DFT results

Ta₃CN₂ [Imm2] / DFT-PBEsol / lattice parameter a: 5.822 angstrom / cell parameter along the b axis: 9.003 angstrom / c: 5.257 angstrom / volumetric mass density: 14.05 g/cm³ / mean NN distance: 2.086 angstrom / smallest interatomic separation: 2.036 angstrom